Calculated properties

DFT (PBEsol) run on hydroxylated m-HfO₂(001) with 7.6 bridging OH/nm², band of the antisymmetric Hf-O stretch of OH bonded to two Hf (mixed with the antisymmetric Hf-O stretch of O bonded to two Hf and Mo; 2 modes per cell) at the reacting site before the step O-H* + O-MoO2Cl* → (O)2MoO2* + HCl (earlier: MoO2Cl2 binds at O-H and loses Cl as HCl), A_cell = 1.1 nm² (remark: not checked against measurements; less sure, as it couples to atoms that were held; rough, from few k-points) finished: absolute IR intensity A per cell (E ∥ surface, both directions summed) = 380 km/mol
rev-vdW-DF2 run on Sc_Ni in NiSi(010) (Ni/Si-terminated, site depth 5.0 Å), unit cell with b < a < c (remark: this method missed its lab check on pure metals) finished: E_f(Sc_Ni) vs. solid Sc and FM bulk Ni = 1.90 eV
r2SCAN meta-GGA run on Mg1 O1 in #225, complex formed by a nitrogen dopant on an oxygen site and a gallium dopant on a magnesium site, most stable geometry for each charge state (remark: not checked against measurements) finished: lowest principal value of the force dipole tensor at defect charge q = 0 (positive when it dilates the crystal) = 0.6 eV, middle principal value of the elastic dipole tensor Pij at q = 0 (positive = expands the crystal) = 2.6 eV, elastic dipole tensor, max. principal value (q = 0, > 0 for expansion) = 2.6 eV
binary-encounter-Bethe (BEB) theory on G0W0 levels//ωB97X-D3(BJ) run on gaseous Si(tBu)F3, name: (tert-butyl)trifluorosilane (remark: not checked against measurements) finished: total electron impact ionisation cross-section at 12 eV = 0.0636 Å², total electron impact ionisation cross-section at 15 eV = 0.879 Å², total electron impact ionisation cross-section at 20 eV = 3.90 Å², total electron impact ionisation cross-section at 30 eV = 9.39 Å², total electron impact ionisation cross-section at 50 eV = 14.5 Å², total electron impact ionisation cross-section at 70 eV = 16.1 Å²
PBE0-D3(BJ)//ωB97X-D3(BJ) run on intermediate in the gas-phase formation of Zr(CH₃)₃Cl and Al(CH₃)₂Cl from Zr(CH₃)₂Cl₂ and Al(CH₃)₃ via ligand exchange, on the singlet surface, new bonds made with the old ones still present (remark: not checked against measurements) finished: relative enthalpy ΔH at 298 K (isolated reactants taken as zero) = -56.2 kJ/mol
LAK on r2SCAN geometries run on amorphous oxide of Ga and Zn in the atomic ratio 1:1, Ga atom (bonded to 4 O at 1.83 to 1.86 Å) (the higher in coupling of 2 such), pristine structure from quench run 6 (remark: such values missed their lab check; a learned potential made the glass) finished: ⁷¹Ga quadrupole coupling constant (C_Q) = -8.6 MHz
r2SCAN-D4/SMD//B3LYP-D4 run on reaction H₂O₂ + Ga(OH)₂(NHGaCl₂(H₂O))(H₂O) → GaCl₂(OOH)(H₂O) + Ga(OH)₂(NH₂)(H₂O) in water, undissociated species, c = 1 mol/L, pure H2O as implicit solvent only (remark: checked against only a few measurements) finished: Gibbs free energy change for the reaction at 25 °C = 11.1 kJ/mol
LAK on r2SCAN geometries run on Ga₂O₃ with an amorphous structure, Ga atom (bonded to 4 O; 3.50 Å from the defect) at interstitial H (charge -1; as H on metal; nearest metals Ga at 1.5 Å, Ga at 2.5 Å, Ga at 2.8 Å, Ga at 3.2 Å and Ga at 3.4 Å) (remark: such values missed their lab check; a learned potential made the glass; usually not the lowest form at this charge) finished: ⁷¹Ga quadrupole coupling constant (C_Q) = 12.6 MHz
RPBE//r2SCAN+rVV10 run on hydroxylated rutile SnO2(110), with 4.7 terminal OH and 4.7 bridging OH per nm², reaction O-Sn(NMe2)3* + O3 → O-Sn(NMe2)2(NMeCH2-OOOH)* (oxidant's insertion; following O-H* + Sn(NMe2)4 → O-Sn(NMe2)3* + HNMe2; the grafted Sn is bonded to one O and one OH of the surface), 1.29 nm² cell (remark: not checked against measurements; sensitive to the slab's thickness; the starting surface has a lower form) finished: ΔE_rxn from the separated reactants to the product = -1.59 eV
transition-state theory on r2SCAN+rVV10 run on H-Ge(111) surface with each top Ge atom singly terminated, etch step (*Ge)SiHCl2 → *GeH + SiCl2(g) (SiCl2 leaving), 1.25 nm² slab model (remark: this method missed its lab check on barriers) finished: log10(k/s⁻¹) for barrier crossing at 25 °C = -21.8, log10(k/s⁻¹) for barrier crossing at 250 °C = -6.8, log10(k/s⁻¹) for barrier crossing at 600 °C = 1.2
r2SCAN meta-GGA run on In on W's site in amorphous W64B20N16, mean over sites (remark: a learned potential made the glass) finished: net Bader charge of In = 0.52 e, VB(In) = 14.3 Å3, atomic magnetic moment of In = 0 μB, shortest In–X distance (X = any atom) = 2.29 Å
RPBE on rescaled PBEsol geometries run on Al1 Co1 in #221, isolated [110] nanowire with a diameter of 1.74 nm, made, 84 atoms per unit cell, composition Al₄₂Co₄₂ finished: maximum atomic magnetic moment = 1.43 μB, minimum local magnetic moment (negative if antiparallel to the largest) = -1.33 μB, Σμ_i over all atoms in the 84-atom cell = 6.57 μB
r2SCAN meta-GGA run on amorphous mixed oxide of indium, gallium and zinc in the atomic proportions 1:1:4, O atom (bonded to 2 Ga and 2 Zn; to 2 Ga and 1 Zn without the defect; 3.35 Å from the defect) at interstitial H (charge -1; as a hydroxyl; nearest metals Zn at 2.3 Å, Zn at 2.5 Å, Zn at 2.5 Å, Zn at 2.6 Å and Ga at 2.9 Å) (remark: not checked against measurements; a learned potential made the glass; it may ionize in a larger cell; metals trap two of the electrons, and in HSE06 such forms are almost never as stable as charge +1; includes a lasting rearrangement of the glass; without the cell's charged background, about 0.2 eV higher per unit of positive charge; with the core hole its sign may differ) finished: initial-state O 1s core-level shift (CLS) from the mean O binding energy in the defect-free film = 0.06 eV, initial-state O 1s core-level shift (CLS) from the same atom's binding energy in the pristine structure = 0.00 eV
r2SCAN+rVV10 run on hydroxylated hexagonal La2O3(0001), with 10.0 OH per nm², band of the bend of OH bonded to three La (the 4th highest in wavenumber of 4 such; one mode per cell) at the reacting site after the step O-H* + O-HfCl3* → (O)2HfCl2* + HCl (earlier: HfCl4 binds at O-H and loses Cl as HCl), 1.2 nm² cell (remark: such values missed their lab check in r2SCAN+rVV10; one of several forms of this termination; the product may have lower forms; less sure, as it couples to atoms that were held) finished: harmonic frequency = 435 cm-1, harmonic frequency with H replaced by D = 333 cm-1
PBE0-D3(BJ)/SMD//B3LYP-D4 run on H₃O⁺-assisted cleavage of the Si–N bond by H₃PO₄ in water for the Si(CH₃)₃-NHSiH₃ cluster model of SiCN, direct reaction with 1 M pre-associated etchant without forming an adduct, 3 extra explicit solvent waters (remark: this method missed its lab check) finished: Gibbs free energy of association of the separated reactants into the reactant complex at 25 °C = -13.1 kJ/mol, ΔG‡ relative to separated reactants (Si-O forming, Si-N breaking, H transfer, 25 °C) = 23.8 kJ/mol, ΔG of the product complex vs. separated reactants (25 °C) = -62.3 kJ/mol
rev-vdW-DF2 run on (111) face of bare nickel, ordered monolayer of the thiol C10H5F17S (R-SH → RS* + ½ H2, R = 1H,1H,2H,2H-perfluorodecyl), molecules packed at 2.75 per nm², 1 to a cell finished: number of gauche defects in the chains = 0 per cell, average number of molecule–surface bonds = 3 per molecule, average distance from the adsorbate's S to the surface Ni atoms it is bonded to = 2.25 Å